According to LAK on r2SCAN geometries, an In atom (bonded to 5 O; 3.52 Å from the defect) at an O vacancy holding one H (charge +1; as H on metal; the missing O was bonded to 4 In; nearest metals In at 2.3 Å, In at 2.4 Å, In at 2.5 Å, In at 2.6 Å and In at 3.5 Å) in amorphous In₂O₃ (remark: such values missed their lab check, which had only other elements; a learned potential made the glass) has a ¹¹⁵In quadrupolar coupling constant C_Q of 244 MHz.

At the HSE06 on r2SCAN geometries level, an In atom (bonded to 5 O; 2.76 Å from the defect) at interstitial H (charge +1; as a hydroxyl; nearest metals Zn at 2.3 Å, Zn at 2.3 Å, Zn at 2.6 Å, In at 2.6 Å and In at 2.8 Å) in amorphous In-Zn-O with In:Zn = 1:1 (remark: such values missed their lab check, which had only other elements; a learned potential made the glass) shows a ¹¹⁵In quadrupolar coupling constant C_Q of -164 MHz.

At the HSE06 on r2SCAN geometries level, an In atom (bonded to 6 O at 2.10 to 2.24 Å) in amorphous In-Ga-Zn oxide (In:Ga:Zn = 2:1:2) (defect-free, quenched sample 5) (remark: such values missed their lab check, which had only other elements; a learned potential made the glass) shows a ¹¹⁵In quadrupolar coupling constant C_Q of 142 MHz.

At the HSE06 on r2SCAN geometries level, an In atom (with a share of the trapped electrons; neighbours O at 2.13, 2.24, 2.25, 2.26 and 2.31 Å; nearest metal In at 2.89 Å; 2.47 Å from the defect) at an O vacancy holding one H (charge -1; as H on metal; the missing O was bonded to 4 In; nearest metals In at 2.1 Å, In at 2.1 Å, In at 2.5 Å, In at 2.6 Å and In at 2.8 Å) in amorphous indium gallium zinc oxide with an atomic ratio of In:Ga:Zn = 3:1:1 (remark: such values missed their lab check, which had only other elements; a learned potential made the glass; it may ionize in a larger cell; metals trap two of the electrons, and in HSE06 such forms are almost never as stable as charge +1) shows a ¹¹⁵In quadrupolar coupling constant C_Q of 189 MHz and an asymmetry parameter η of the electric field gradient tensor of 0.22.